Computed values

Ag4SnSb [P4mm] | DFT-r2SCAN | per-atom electron population of the occupied Sb(5s) states 1.8 | band center ε_5s − EF of occupied Sb states -9.30 eV | per-atom electron population of the occupied Sb(5p) states 3.7 | band center ε_5p − EF of occupied Sb states -3.03 eV